DFT results

NbIr(001) in P2_1/m, 9.8 Å thin film | HSE06 (remark: doubtful: it includes the strain energy of another functional's geometry) | E_surf: 2.40 J/m²
ordered Cd0.375Zn0.625S0.25Te0.75 in Cm, neutral O_i center, 32-atom supercell | evGW@r²SCAN | theoretical width of the largest electronic gap close to E_F: 1.725 eV | theoretical HOMO-LUMO energy gap ΔE_HL: 1.725 eV
AuAsTe in Pnma, (001) surface, 8.6 Å film | mBEEF | work function φ: 5.29 eV
Nb5Se4 in I4/m, Cl substituting for Se, 1 in 12 | r²SCAN+SOC (remark: doubtful: it includes the strain energy of another functional's geometry) | energy of substitution: 1.12 eV
LiTaIrAl in F-43m, neutral Ta-on-Li antisite, 32-atom cell | LDA | theoretical HOMO-LUMO energy gap ΔE_HL: 0.000 eV
Ca2Au4AgGa3 in P-4m2, neutral Ga vacancy (8-fold site), 30-atom cell | HSE06 | DOS near E_F (about ±0.4 eV): 0.334 states/eV per atom
Sc2Pd5Al in Pbam, neutral N_i center, 32-atom cell, μ_i = μ_i(pure element) | PBEsol | formation energy E_f: 0.07 eV
CdHfF6(001) in Fm-3m, 12.6 Å thin film | HSE06 | E_vac − E_CBM: 3.77 eV
MnAl in Pm-3m, Si_Al center, 1/16 substitution | r²SCAN+rVV10 | DOS near E_F (about ±0.4 eV): 0.536 states/eV per atom | spin polarisation of the electronic states near the Fermi level: -38.09 % | total magnetic moment per cell: 50.72 μB | largest local spin magnetic moment μ_spin: 3.311 μB
GeSi4 in I41/amd | PBEsol | volume per atom: 20.5 Å^3/atom
antiperovskite Ba3SnO, Te_Sn center, 1/7 substitution | PET-OMat-S (machine-learned potential) | energy of substitution: -1.10 eV
La6SbBi5 in C2/m, As_Bi center (site 1 of 3), 1/15 substitution | HSE06 | energy of substitution: -0.76 eV
NbWMoS6 in P3m1, Sb substituting for S (site 1 of 6), 1 in 24 | HSE06+D3(BJ) | energy of substitution: 2.06 eV
ordered Mg0.5Cd0.25Hg0.25Se in Cm | PET-OMAD-S (machine-learned potential) | volume per atom: 27.3 Å^3/atom
RbNbS3(110) in Cmc2_1, 12.2 Å thin film | AM05 (remark: doubtful: it includes the strain energy of another functional's geometry) | E_surf: 0.07 J/m²
NbS in P-6m2, Fe substituting for Nb, 5.56% Fe | PBEsol | DOS near E_F (about ±0.4 eV): 0.541 states/eV per atom
Se18S8I in P1, near configuration | r²SCAN+D3(BJ) | pair binding energy (negative = bound): -1.036 eV
Sr2ScO3F in P4/nmm | PBEsol | theoretical E_g^dir: 3.926 eV
LaPtInGa2 in P4/nmm | MVS | DOS near E_F (about ±0.4 eV): 0.414 states/eV per atom
C15 NbCo2 in Fd-3m | PBEsol+DMFT | maximum dynamically screened moment of a d shell in the paramagnetic state: 0.249 μB | highest instantaneous on-site magnetic moment of the d electrons: 1.755 μB
In4Al3P2As5 in Cm, Si substituting for As (site 1 of 5), 1 in 15 | r2SCAN | energy of substitution: 2.17 eV
Pt4AgZn5(101) in P4/mmm, 8.4 Å thin film | MS-PBEl (remark: doubtful: it includes the strain energy of another functional's geometry) | E_surf: 1.65 J/m²
Cs2CaCl4 in I4/mmm | PET-MAD-S 1.6 (machine-learned potential) | ΔH_f: -2.54 eV atom⁻¹
UPdGa in P31m, neutral Ga vacancy, 27-atom cell, from the pure elements | LDA (remark: doubtful: it includes the strain energy of another functional's geometry) | formation energy E_f: 2.21 eV